Fr2AsCl5 [#107], under biaxial strain of +1.5% in the (001) plane, other dimensions fixed by PBEsol → lowest zone-center optical phonon frequency (negative if imaginary) 27.62 cm⁻¹, ε∞ (isotropic average) 2.928, direction-averaged n(0) 1.711
Ti3Mg2 [#166] by MACE-MPA-0 (machine-learned potential) → average volume per atom 19.0 Å³/atom
AgLiSn2Br6 [#146] by PET-OMat-S (machine-learned potential) → E_f -0.97 eV/atom
TiV2O4 [#74] by r2SCAN → lowest zone-center optical phonon frequency (negative if imaginary) 158.7 cm⁻¹